Calculated properties

- Ta₂W₄Mo (010) (Cm), 4.5 Å film: r²SCAN density of states within about 0.2 eV of the Fermi level 1.001 states/eV per atom
- Ag4Zn2Ga5 (C2/m), (001) surface, 12.6 Å film: r²SCAN (remark: doubtful) density of states within about 0.2 eV of the Fermi level 0.264 states/eV per atom